DFT results

Q: What does HSE06 on r²SCAN geometries give for an O atom (bonded to 3 In and 1 Ga; to 3 In without the defect; 3.60 Å from the defect) at an O vacancy (charge 0; the missing O was bonded to 1 In and 2 Ga; nearest metals Ga at 1.6 Å, In at 2.2 Å, Ga at 3.1 Å, Ga at 3.7 Å and In at 3.8 Å) in amorphous In-Ga-O with In:Ga = 1:1 (remark: such values missed their lab check; a learned potential made the glass)?
A: The ¹⁷O C_Q is -4.32 MHz.